DFT results

Formula & System & Functional & Remark & BE(O 1s) relative to E$_{vac}$ of the surface prior to adsorption (single-line experimental calibration) [eV] & O 1s binding energy shift relative to the substrate peak [eV] & Initial-state part of BE(O 1s) − BE(substrate O 1s) [eV] & ΔBE_final(O 1s) vs. substrate peak [eV] \\
\hline
clean m-HfO$_{2}$($\bar{1}$11) & surface O atom (bonded to 2 Hf, and to Si of the adsorbate; level with the adsorbate-free surface's top heavy atom) beside intact adsorbed trisilylamine, coverage 0.76 per nm² & r²SCAN ΔSCF on r²SCAN+rVV10 geometries & its lab check passed, but had no case like this; at best metastable, as a reacted form is lower & 535.90 & 0.41 & -0.10 & 0.51 \\